Computed values

Q: What does ωB97M-V/C-PCM//B3LYP-D4 with no outer waters give for the aqueous equilibrium [Ir(H2O)6]³⁺ + C3H3N2⁻ ⇌ [Ir(C3H4N2)(OH)(H2O)4]²⁺ + H2O (ligand, in any protonation state: imidazole) (remark: the same calculation in ωB97M-V/SMD missed its lab check)?
A: The base-10 logarithm of the binding constant K at 25 °C is 44.6.

Task: estimate the r2SCAN on HSE06 geometries result for an iron-for-gallium substitution next to a zinc-for-gallium substitution in wurtzite GaN (space group P6$_{3}$mc, #186) (charge 0, spin 2, about C1 symmetry, nucleus: Ga with 4 N at 1.94 to 1.97 Å, 3.2 Å from the atom with the most spin) (remark: the isotropic part lacks core polarization; in a test radical the isotropic part was over 25% off the all-electron value).
Answer: gallium-69 contact hyperfine constant 24.1 MHz and ⁶⁹Ga anisotropic hyperfine parameter b (A∥ = a + 2b) 2.05 MHz

Task: estimate the DFT-r2SCAN result for an antimony-for-silicon substitution in sinoite (Si$_{2}$N$_{2}$O) (spin magnetic moments of 0 and 1 μB in charge states -1 and -2, respectively) (remark: one charge is never the lowest (negative U); the same atoms are lower as another defect; this method missed its lab check).
Answer: (-1/-2) defect level above the top of the valence band 5.10 eV and (-1/-2) defect level below the bottom of the conduction band 0.53 eV

Task: estimate the harmonic transition-state theory on rev-vdW-DF2 result for the surface reaction Al(CH$_{3}$)$_{2}$F_ads → Al(CH$_{3}$)F_ads + CH$_{3}$_ads over Rh(211) (remark: this method missed its lab check on barriers).
Answer: log10 k$_{fwd}$ (s⁻¹) at 200 °C 12.3, log10 k$_{fwd}$ (s⁻¹) at 300 °C 12.3, log10 k$_{fwd}$ (s⁻¹) at 400 °C 12.3, log10 k$_{b}$ (s⁻¹ per site, unit coverages) at 300 °C 9.4 and common logarithm of the reaction probability per molecule striking the surface from the gas at 300 °C 0.0

Task: estimate the PBEsol on r2SCAN geometries result for platinum diffusing by the vacancy mechanism in cubic AlSc (space group Pm$\bar{3}$m, #221) (substituting for Al, as a complex with a vacant Al site) (remark: not checked against measurements).
Answer: binding energy of the solute–vacancy pair (positive values mean binding) 0.37 eV

Task: estimate the LAK on r2SCAN geometries result for an O atom (bonded to 3 Ga; 3.31 Å from the defect) at an O vacancy holding one H (charge +1; as H on metal; the missing O was bonded to 3 Ga; nearest metals Ga at 1.7 Å, Ga at 2.1 Å, Ga at 2.3 Å, Ga at 3.3 Å and Ga at 3.3 Å) in amorphous Ga2O3 (remark: such values missed their lab check; a learned potential made the glass).
Answer: ¹⁷O NMR quadrupolar coupling parameter C_Q 5.36 MHz

Q: What does PBEsol ΔSCF on HSE06+D3(BJ) geometries give for an O atom (bonded to 2 Hf at 1.95 to 1.99 Å with an angle of 108°; 4.0 Å from the defect's centre; 0.8 Å into the amorphous HfO2 from the interface) at a Se vacancy with added 2 H (charge -1; spin moment 1 μB; 2.0 Å into the monolayer WSe2 from the interface) in a stack of amorphous HfO$_{2}$/monolayer WSe$_{2}$ stack (remark: atoms' shifts narrowly missed their lab check; one small model of the interface)?
A: The initial-state term of the O 1s XPS chemical shift, measured from the mean peak position within the amorphous HfO$_{2}$ layer of the model without the defect is -0.43 eV and the final-state contribution to the O 1s core-level shift relative to the mean line inside defect-free amorphous HfO$_{2}$ is -0.19 eV.

Task: estimate the rev-vdW-DF2 result for parallel CdI$_{2}$-type ZnBr$_{2}$ bilayer, AbC AbC stacking (sites lettered from the bottom, anions in capitals) (atomic planes listed from the bottom, A/B/C for anions and a/b/c for cations) (remark: not checked against measurements).
Answer: theoretical electronic band gap 3.2 eV

Q: What does harmonic transition-state theory on optB88-vdW//rev-vdW-DF2 give for the reaction Al(C2H5)2Cl* → Al(C2H5)2* + Cl* on Al-terminated Ni2Al3(10-11) (remark: the same calculation in rev-vdW-DF2 missed its lab check on barriers)?
A: The log10 k$_{fwd}$ (s⁻¹) at 200 °C is 8.3, the log10 k$_{fwd}$ (s⁻¹) at 300 °C is 8.9, the log10 k$_{fwd}$ (s⁻¹) at 400 °C is 9.4, the log10 k$_{b}$ (s⁻¹ per site, unit coverages) at 300 °C is 8.8 and the common logarithm of the reaction probability per molecule striking the surface from the gas at 300 °C is 0.0.

Task: estimate the r2SCAN+rVV10 on rev-vdW-DF2 geometries result for an ordered monolayer of the carboxylic acid C13H23F3O2 (R-COOH → RCOO* + ½ H2, R = 12,12,12-trifluorododecyl) on clean tungsten (110) surface (remark: this kind of calculation missed its lab check; at one density or more, a carboxylate has bent over, and binds through its carbon too).
Answer: SAM packing density with the lowest energy per adsorbate (3.54 vs 4.04 vs 4.72) 3.54 molecules/nm²

Q: What does DFT-r2SCAN give for C_B-doped cubic BN (F-43m) at 1.56% B-site occupancy (1.3×10^21 cm^-3) (periodically repeated neutral impurity with 3m point symmetry, at the pure host's r2SCAN lattice constants, SOC not included) (remark: not checked against measurements)?
A: The shift of the lowest majority-spin component of the split CBM relative to the undoped CBM is 0.012 eV, the spectral weight of the lowest sublevel of the split conduction band edge (majority spin) is 66 %, the majority-spin energy shift due to doping of the second-lowest-lying level of the split conduction band bottom is 0.231 eV and the majority-spin spectral weight of the second-lowest level of the split bottom of the conduction band is 27 %.

Task: estimate the r2SCAN+rVV10 result for a free-standing (-111) film of 6 cation layers cut from monoclinic (P21/c) ZrO2 (with 2 H2O taken up on each face, doped with 1 La for Zr and 1 interstitial H per 44 Å² cell, dopants in the outermost cation layer) (remark: not checked against measurements; sensitive to the arrangement of H; the k-mesh can miss a band edge).
Answer: ionisation potential of the dopant-side surface 5.93 eV, IP (far surface) 6.61 eV, E$_{EA}$ at the dopant-side face 1.72 eV, E$_{vac}$ − E$_{CBM}$ at the far surface 2.40 eV and theoretical electronic band gap (counting any surface states) 4.2 eV

Task: estimate the optB88-vdW//rev-vdW-DF2 result for TaCl/Al$_{3}$Ta(110) (Al-terminated, Al precoverage 17.2 nm⁻²) (cell cross-section 1.4 nm^2) (remark: the same calculation in rev-vdW-DF2 missed its lab check on clean surfaces; the surface itself rearranges).
Answer: formation energy referenced to solid Ta and gas-phase HCl and H$_{2}$ -0.76 eV and change in E$_{ads}$ with respect to the pristine surface (positive = less strongly bound) -0.44 eV

Q: What does HSE06 at r2SCAN's lattice give for a boron-for-aluminum substitution next to an yttrium-for-aluminum substitution in wurtzite AlN (charge 0, Cs symmetry, local vibrational mode: the 3rd highest of 3, mostly of atoms other than the defect's B, in a phonon gap) (remark: its lab check passed, but had no case like this)?
A: The harmonic vibrational frequency is 604 cm-1.

Q: What does DFT-r2SCAN give for Ge$_{\mathrm{i}}$ migration in tetragonal WSi$_{2}$ (space group I4/mmm, #139)?
A: The magnetic moment of Ge at the transition state is 0 μ_B, the relaxation volume at the saddle point is 28.9 Å³, the shortest Ge–W separation in the transition-state geometry is 2.61 angstrom and the shortest Ge–Si separation in the transition-state geometry is 2.63 angstrom.

Task: estimate the DFT-r2SCAN result for Ar trapped at a vacancy of Rh in orthorhombic RhSi (space group Pnma, #62) (remark: not checked against measurements; the small cell strains the interstitial, raising its energy).
Answer: log10 of the vacancy concentration per host atom required to trap 50% of the Ar at 100 °C -50.1, log10 of the vacancy concentration per host atom required to trap 50% of the Ar at 400 °C -27.9 and log10 of the vacancy concentration per host atom required to trap 50% of the Ar at 800 °C -17.6

Q: What does DFT-r2SCAN give for a Ga atom (bonded to 5 O; 2.72 Å from the defect) at interstitial H (charge -1; as a hydroxyl; nearest metals Ga at 2.5 Å, Ga at 2.5 Å, Ga at 2.7 Å, Ga at 2.9 Å and Zn at 2.9 Å) in amorphous In-Ga-Zn-O (In:Ga:Zn = 1:4:1) (remark: not checked against measurements; a learned potential made the glass; metals trap two of the electrons, and in HSE06 such forms are almost never as stable as charge +1; includes a lasting rearrangement of the glass; without the cell's charged background, about 0.2 eV higher per unit of positive charge; with the core hole its sign may differ)?
A: The Ga 1s XPS binding energy shift (initial-state approximation) referenced to the mean of all Ga sites in the defect-free film is -0.64 eV and the initial-state Ga 1s core-level shift (CLS) from the same atom's binding energy in the pristine structure is -0.18 eV.

Q: What does HSE06-D3//r2SCAN+rVV10 give for the SiH$_{2}$Cl$_{2}$ adsorption complex on OH-covered amorphous Ta$_{2}$O$_{5}$, with 4.7 OH groups/nm² (molecular adsorption, coverage 0.79 nm⁻²) (remark: not checked against measurements; one small patch, and a learned potential made the glass; the surface is metastable, as it has a lower form; at best metastable, as a reacted form is lower in r2SCAN+rVV10)?
A: The binding energy to the surface (negative if bound) is -1.13 eV.

Q: What does ωB97M-V//ωB97X-D3(BJ) give for the gas-phase abstraction Rh(MeCp)(chd) + CH3 → Rh(cyclo[CH2CHCHCHCHCH])(MeCp) + CH4 (chd: 1,3-cyclohexadiene) (remark: this method missed its lab check on activation energies)?
A: The Δ‡H at 298 K (doublet PES, referenced to separated reactants) is 31.6 kJ/mol.

Task: estimate the DFT-PBEsol result for the band of the O-H stretch of OH bonded to Hf and Ru (one mode per cell) at the reacting site after the step O-H* + Ru(EtCp)(dmpd) → O-Ru(EtCp)* + Hdmpd (dmpd = 2,4-dimethylpentadienyl) on OH-covered monoclinic HfO$_{2}$($\bar{1}$11) (2.3 terminal OH nm⁻², 2.3 bridging OH nm⁻²) (supercell cross-section 1.3 nm²) (remark: the product may have lower forms).
Answer: mean bond distance of the stretching bonds 0.970 angstrom

Q: What does r2SCAN+rVV10 on rev-vdW-DF2 geometries give for an ordered monolayer of the amine C10H6F17N (R-NH2 → RNH2*, R = 1H,1H,2H,2H-perfluorodecyl) on bare WC(0001), ending in W (areal density 2.28 nm⁻², 1-molecule supercell) (remark: not checked against measurements)?
A: The reaction energy per molecule relative to the uncoated surface and gas-phase molecules (negative = favorable) is -2.16 eV and the WF of the uncoated surface is 5.15 eV.

Task: estimate the DFT-r2SCAN result for InGaZnO$_{4}$ in the R3m structure with 25% Pb occupancy of the In positions (dopant density 3.1×10²¹ cm⁻³) (crystal with separate Ga and Zn layers, neutral dopants in a periodic supercell, undoped r2SCAN lattice parameters, without SOC) (remark: not checked against measurements).
Answer: theoretical band gap of the pristine host 1.748 eV

Q: What does TASK give for P on In's site near the interface of Al2O3 on In-terminated InP(001) (0.9 Å into the InP from interface 1, the upper cation-terminated (001) face of InP against Al2O3, at a site bonded to 2 O + 2 P) (remark: one site in one model; shallow levels aren't counted; includes a wider rearrangement of the stack)?
A: The equilibrium charge state with E$_{F}$ = E$_{VBM}$ of InP is 2 e and the q(E$_{F}$ = E$_{CBM}$), InP is 0.00 e.

Q: What does transition-state theory on RPBE with r2SCAN+rVV10's prefactor give for In/Ag(111) (single adatom, B step, triangular microfacet) (remark: the same calculation in r2SCAN+rVV10 missed its lab check on barriers; only a scale, as the barrier is under 3 kT)?
A: The intralayer hop rate per path on the terrace, 25 °C is 3e+11 s⁻¹, the intralayer hop rate per path on the terrace, 100 °C is 3.8e+11 s⁻¹, the intralayer hop rate per path on the terrace, 250 °C is 4.9e+11 s⁻¹ and the intralayer hop rate per path on the terrace, 400 °C is 5.7e+11 s⁻¹.

Q: What does r2SCAN+rVV10 give for the etch step *Zn + *OH + HF(g) + NH3(g) → *Zn-F + H2O(g) + NH3(g) (HF turning OH into H2O, with NH3 as the proton's relay) on hydroxylated wurtzite ZnO(0001) with 5.6 bridging OH per nm² (supercell cross-section 1.08 nm²) (remark: the polar slab has an unscreened field)?
A: The zero-point energy correction to the co-adsorption energy of the two reactant molecules is 0.15 eV and the zero-point energy correction to the reaction energy from separated reactants to separated products is 0.01 eV.

Q: What does rev-vdW-DF2 give for N2H4 adsorbed on Ru(10-15) precovered with 1.8 PhEt per nm² (1.69 nm² cell, PhEt: ethylbenzene)?
A: The minimum adsorbate–surface N–Ru distance is 2.20 angstrom, the intra-adsorbate N–H bond length is 1.03 angstrom and the adsorbate N–N bond length is 1.46 angstrom.

Q: What does DFT-r2SCAN give for a nitrogen-for-arsenic substitution next to a tellurium-for-arsenic substitution in zincblende GaAs (charge +1, Cs symmetry, local vibrational mode: the highest of 3, mainly a stretch of Ga-N)?
A: The change in harmonic vibrational frequency on ¹⁵N labelling of the ¹⁴N atom of the defect is -15.3 cm-1.

Task: estimate the HSE06 on r2SCAN geometries result for a Ga atom (bonded to 5 O; to 4 O without the defect; 2.72 Å from the defect) at interstitial H (charge +1; as a hydroxyl; nearest metals Ga at 2.4 Å, Ga at 2.7 Å, Ga at 2.7 Å, Ga at 3.4 Å and In at 3.5 Å) in amorphous In-Ga-Zn oxide (In:Ga:Zn = 2:3:1) (remark: such values missed their lab check; a learned potential made the glass).
Answer: NQCC C_Q for Ga-71 25.1 MHz

Q: What does DFT (LDA) give for flat-held layered hexagonal Zn$_{0.67}$Mg$_{0.33}$O containing S substituents on 2.08% of anion sites (relaxed lattice parameters and positions (zero stress), one Zn$_{32}$Mg$_{16}$O$_{47}$S SQS, no configurational averaging) (remark: not checked against measurements)?
A: The a is 3.413 angstrom and the c-axis lattice parameter is 4.342 angstrom.

Task: estimate the DFT-r2SCAN result for C trapped at a vacancy of Ta in TaB2 (space group P6/mmm) (C next to 3 B, host B displaced off the lattice sites) (remark: the real crystal is probably full of vacancies, unlike this ideal one).
Answer: lowest of the three local vibrational mode energies of C (host atoms fixed) 66 meV, energy quantum of the second-highest of the three localised carbon vibrations with the host held fixed 72 meV and energy of the highest of the three local vibrational modes of C in a frozen host lattice 135 meV

Task: estimate the optB88-vdW//rev-vdW-DF2 result for the reaction CH2OH* → HCHO* + H* on Si-terminated HfSi(210) (axes b < c < a) (remark: the same calculation in rev-vdW-DF2 missed its lab check).
Answer: activation energy from the adsorbed reactant 0.65 eV

Q: What does DFT-PBEsol give for ZrO$_{2}$ in the polar orthorhombic Pca2_1 phase (-3% biaxially strained (101) film, homogeneous polarization reversal, O ions traversing the metal planes, Pbcm path) (remark: the same calculation in r2SCAN+rVV10 missed its lab check; real films switch at far lower fields)?
A: The forward-switching intrinsic E$_{c}$, from the steepest gradient of the energy–polarization path is 11.5 MV/cm and the ideal coercive field from the steepest point of the switching energy profile, backward is 11.5 MV/cm.